First-principles data

Calculations on CH3CH2CH3 adsorbed on Ru(0001) with rev-vdW-DF2 (remark: this method missed its lab check on binding energies) yield a harmonic free energy of adsorption at 10 Pa (200 °C) of 0.65 eV, a harmonic free energy of adsorption at 10 Pa (300 °C) of 0.87 eV and a harmonic free energy of adsorption at 10 Pa (400 °C) of 1.08 eV.